Crystal  Space group  System  Functional  Remark  top zone-centre optical mode [1/cm]
Pb<sub>3</sub>SnO<sub>6</sub>  R-3  at 6 gigapascals  PET-OMat-S (machine-learned potential)  without LO-TO splitting  660
N<sub>2</sub>H<sub>8</sub>AtCl  F-43m  -  DFT-r2SCAN  without LO-TO splitting  3289
ordered In<sub>2</sub>STe<sub>1.5</sub>Se<sub>0.5</sub>  P1  -  DFT-HSE06  without LO-TO splitting  343
ZnIn<sub>2</sub>Se<sub>4</sub>  P-42m  +2% (001) biaxial strain, out-of-plane dimension fixed  DFT-HSE06  without LO-TO splitting  206
Co2PdAl3  P4/mmm  -  DFT-PBEsol  without LO-TO splitting  387
Pb<sub>3</sub>Hg<sub>3</sub>SeTe<sub>5</sub>  Pmm2  -  DFT-PBEsol  without LO-TO splitting  143
NiAgGaAl  F-43m  -  SevenNet-l3i5 (machine-learned potential)  without LO-TO splitting  250
La<sub>3</sub>LuAg<sub>4</sub>O<sub>4</sub>  I4mm  -  DFT-HSE06  without LO-TO splitting  561
XeF<sub>2</sub>  I4/mmm  -  SevenNet-0+D3(BJ) (machine-learned potential)  without LO-TO splitting  500
β-Mg<sub>2</sub>P<sub>2</sub>O<sub>7</sub>  C2/m  -  HISS  without LO-TO splitting  1196
BeCdSn<sub>2</sub>SbAs<sub>3</sub>  Cm  -  SevenNet-0 (machine-learned potential)  without LO-TO splitting  429
L12 TiIr<sub>3</sub>  -  +2% (001) biaxial strain, out-of-plane dimension fixed  DFT-PBEsol  without LO-TO splitting  195
B<sub>2</sub>PSb  R3m  uniaxially strained by +2% along [11-20], zero transverse strain  DFT-r2SCAN  without LO-TO splitting  775
NbPd<sub>2</sub>  Immm  -3% (100) biaxial strain, out-of-plane dimension fixed  DFT-PBEsol  without LO-TO splitting  234
Cs2PdF3Cl  Amm2  -  DFT-r2SCAN  without LO-TO splitting  500
B2 CoHf  Pm-3m  -  DFT-HSE06  not the ground state; without LO-TO splitting  184